{"formula": "La2CoAlO6", "sg": "R-3", "xc": "r²SCAN+U, of the electrons alone, at long wavelengths", "refractive index": 2.280, "birefringence": 0.022}